Cd6Se5Te (space group No. 6), point defect P(Se) (site 3 of 5), 1 in 10
functional: HSE
calculated HOMO-LUMO energy gap ΔE_HL: 0.000 eV

MgCd3O4 (space group Cmmm), neutral Mg vacancy, 32-atom cell
functional: HSE
calculated HOMO-LUMO energy gap ΔE_HL: 0.000 eV
largest on-site spin moment: 0.206 μB

In7GaP6As2 (space group Pm), neutral In-on-As antisite (next to 4 In), 32-atom cell
functional: AM05
calculated HOMO-LUMO energy gap ΔE_HL: 0.000 eV

stannite Cu2CdSnS4 (space group I-42m)
functional: HISS
calculated HOMO-LUMO energy gap ΔE_HL: 1.548 eV

Hf5RuZn4 (space group No. 123), point defect Y(Hf) (site 3 of 3), 10% Y
functional: HSE
calculated HOMO-LUMO energy gap ΔE_HL: 0.000 eV

Bi2Te (space group No. 164)
functional: r²SCAN0
calculated HOMO-LUMO energy gap ΔE_HL: 0.069 eV

trigonal selenium (space group No. 152), point defect Mo(Se), 5.56% Mo
functional: r²SCAN
calculated HOMO-LUMO energy gap ΔE_HL: 0.000 eV

KNaLaNbO5 (space group No. 129), point defect Mo(Nb), 1 in 4
functional: CAM-B3LYP
calculated HOMO-LUMO energy gap ΔE_HL: 5.677 eV
M_tot per cell: 1 μB

WMo3Se6Te2 (space group No. 187), neutral point defect Xe(i), 36-atom cell
functional: rev-vdW-DF2
calculated HOMO-LUMO energy gap ΔE_HL: 0.116 eV

Ga6P4AsSb (space group No. 156), neutral point defect V(P) (site 4 of 4), 36-atom cell
functional: MS-PBEl
calculated HOMO-LUMO energy gap ΔE_HL: 0.000 eV

PZT 50/50 (space group No. 8), neutral point defect V(Pb) (5-fold site), 40-atom cell
functional: DD-RSH-CAM+SOC
calculated HOMO-LUMO energy gap ΔE_HL: 2.340 eV

tetradymite-type Sb2SeTe2 (space group R-3m), Mo substituting for Sb, 1 in 14
functional: DFT-LDA
calculated HOMO-LUMO energy gap ΔE_HL: 0.000 eV

wolframite-type zinc tungstate, point defect Si(O) (3-fold site), 1 in 16
functional: r²SCAN+SOC
calculated HOMO-LUMO energy gap ΔE_HL: 1.162 eV

Sc2V2O7 (space group No. 12), point defect S(O) (2-fold site), 7.14% S
functional: HSE
calculated HOMO-LUMO energy gap ΔE_HL: 2.232 eV
M_tot per cell: 4 μB
largest on-site spin moment: 0.806 μB

HgZnC4N4S4 (space group No. 1), point defect P(S), 1 in 8
functional: DD-RSH-CAM
calculated HOMO-LUMO energy gap ΔE_HL: 3.262 eV
M_tot per cell: 1 μB
largest on-site spin moment: 0.231 μB

Ga4B3P7 (space group No. 8), neutral point defect V(P) (site 2 of 7), 42-atom cell
functional: DD-PBE0
calculated HOMO-LUMO energy gap ΔE_HL: 0.000 eV
M_tot per cell: 1 μB
largest on-site spin moment: 0.207 μB

GaBAs2 (space group P3m1)
functional: PBEsol+U
calculated HOMO-LUMO energy gap ΔE_HL: 0.171 eV

VWMoMn (space group No. 216), point defect Nb(V), 1 in 8
functional: HSE
calculated HOMO-LUMO energy gap ΔE_HL: 0.095 eV

CaB12Sn (space group No. 225), point defect N(B), 1 in 48
functional: r²SCAN
calculated HOMO-LUMO energy gap ΔE_HL: 0.000 eV

GeBi2Te4 (space group No. 166), point defect W(Bi), 1 in 8
functional: rVV10
calculated HOMO-LUMO energy gap ΔE_HL: 0.093 eV

Cu2ZnSnS4 (space group Pmn21)
functional: HISS
calculated HOMO-LUMO energy gap ΔE_HL: 1.722 eV

KCdSbCl6 (space group No. 149), neutral point defect Sb(i), 27-atom cell
functional: r²SCAN
calculated HOMO-LUMO energy gap ΔE_HL: 1.153 eV

In6GaP5As2 (space group No. 8), neutral point defect Ga(As) (site 2 of 2), 42-atom cell
functional: HSE
calculated HOMO-LUMO energy gap ΔE_HL: 0.000 eV

Ga7AlAsSb7 (space group No. 160), neutral point defect V(Sb) (site 2 of 7), 48-atom cell
functional: vdW-DF3-opt2
calculated HOMO-LUMO energy gap ΔE_HL: 0.000 eV

AgHg2AlTe4 (space group No. 121)
functional: GGA-PBEsol
calculated HOMO-LUMO energy gap ΔE_HL: 0.134 eV

Cd5HgSe6 (space group No. 146), point defect Sb(Se) (site 3 of 4), 1 in 12
functional: BEEF-vdW
calculated HOMO-LUMO energy gap ΔE_HL: 0.000 eV

YScN2 (space group No. 47), neutral point defect V(N) (next to 2 Sc and 4 Y), 24-atom cell
functional: GGA-PBEsol
calculated HOMO-LUMO energy gap ΔE_HL: 0.000 eV

Ba5Bi2O2 (space group No. 123)
functional: GGA-PBEsol
calculated HOMO-LUMO energy gap ΔE_HL: 0.110 eV

Cd2Ge2P3As (space group C2), Si substituting for As, 1 in 4
functional: r²SCAN0
calculated HOMO-LUMO energy gap ΔE_HL: 1.187 eV
M_tot per cell: 1 μB
largest on-site spin moment: 0.202 μB

ordered InP0.625Sb0.375 (space group No. 1), point defect Te(Sb) (site 1 of 3), 1 in 6
functional: r²SCAN
calculated HOMO-LUMO energy gap ΔE_HL: 0.000 eV

AgHg2BSe4 (space group No. 82)
functional: PBEsol+D3(BJ)
calculated HOMO-LUMO energy gap ΔE_HL: 0.000 eV

layered hexagonal MgMoN2, point defect Sn(Mg), 1 in 8
functional: HSE
calculated HOMO-LUMO energy gap ΔE_HL: 0.000 eV